Calculated properties

r2SCAN+rVV10 gives SrIn2UCl8 (Pmmm) an E_hull of 79 meV atom⁻¹, a cohesive energy per atom of 3.92 eV atom⁻¹, a density ρ of 4.06 g cm⁻³ and a DFT+SOC formation energy of -1.934 eV atom⁻¹.
r2SCAN gives Cs2NaCuF6 (Fm-3m) an E_hull of 0.0 meV atom⁻¹, a cohesive energy per atom of 3.73 eV atom⁻¹ and a density ρ of 4.78 g cm⁻³.
r2SCAN+rVV10 predicts that Rb4Tl3AgCl8 (R-3m) has an electric field gradient (EFG) Vzz at thallium nuclei of 4.12 ×10²¹ V/m², an asymmetry parameter of the electric field gradient at Tl of 0.78, an electric field gradient (EFG) Vzz at silver nuclei of 0.93 ×10²¹ V/m² and an asymmetry parameter of the electric field gradient at Ag of 0.38.
HSE06 gives K2MgCl3F (Immm) a calculated energy band gap of 6.7 eV.
r2SCAN gives Ti5Co4Ni (P4/mmm) an E_form of -0.4 eV atom⁻¹.
r2SCAN gives C2S (P21/m) a K/μ of 2.57, a longitudinal wave velocity of 7.26 km/s, a transverse elastic wave velocity vt of 3.67 km/s, a mean sound speed of 4.12 km/s, a characteristic Debye temperature Θ of 520 K and a minimum lattice thermal conductivity of 1.5 W m-1 K-1.
r2SCAN+U+rVV10 predicts that K2LiCrCl6 (P-3m1) has an electron effective mass m* of 3.60 m_e.
r2SCAN gives beta-ditantalum hydride a nearest-neighbour bond length d(Ta–H) of 1.93 Å.
r2SCAN gives BaYGa2 (P4/mmm) an atomic volume of 28 Å^3/atom.
HSE06 predicts that NaCl-type cesium bromide has a calculated energy band gap of 5.6 eV. Experiment gives CsBr (Pm-3m) a band gap of 7.3 eV.
r2SCAN gives CaCoPdSi2 (I-4m2) a Ca 3d partial density of states at the Fermi level per eV per Ca atom of 0.29, a Co 3d partial density of states at the Fermi level per eV per Co atom of 0.61, a Pd 4d partial density of states at the Fermi level per eV per Pd atom of 0.18 and a Si 3p partial density of states at the Fermi level per eV per Si atom of 0.30.
r2SCAN predicts that Ti2AuSi2 (P4/mbm) has a density of states at the Fermi level with spin-orbit coupling of 0.51 per eV per atom.
r2SCAN+U gives MnInCrO4 (Imma) a C11 of 244 GPa, a C12 of 100 GPa, a C13 of 117 GPa, a C22 of 264 GPa, a C23 of 146 GPa and a C33 of 227 GPa.
r2SCAN+rVV10 predicts that C19H18O2 (P21) has an E_form of -0.1 eV atom⁻¹.
r2SCAN predicts that AgRh5S8 (F-43m) has an E_form of -0.5 eV atom⁻¹.
r2SCAN gives Ti2TaAl3 (Cmmm) a σ_abs/V for a small spherical nanoparticle in water at λ = 400–700 nm of 16 μm²/μm³ and a σ_abs/V for a small spherical nanoparticle in water at λ = 700–1350 nm of 6.2 μm²/μm³.